ordered PtS0.6Se1.2Te0.2 (P3m1, trigonal), Li_i^0, 45-atom supercell by rVV10 → density of states within about 0.4 eV of the Fermi level 0.321 states/eV per atom
Sc6BSe5 (C2/m, monoclinic), Se_i^0, 36-atom supercell by r2SCAN+D3(BJ)-ATM → density of states within about 0.4 eV of the Fermi level 0.383 states/eV per atom
Ag3Au12Pd (P4/mmm, tetragonal), Ag_Au^0 (site 4 of 5), 32-atom supercell by DFT-PBEsol → density of states within about 0.4 eV of the Fermi level 0.311 states/eV per atom
CoCuIn2 (P6/mmm), neutral Cu-on-In antisite (next to 6 Co), 36-atom cell by DFT (LDA) → density of states within about 0.4 eV of the Fermi level 0.730 states/eV per atom, spin polarisation near the Fermi level -49.12 %, largest spin moment on one atom 1.300 μB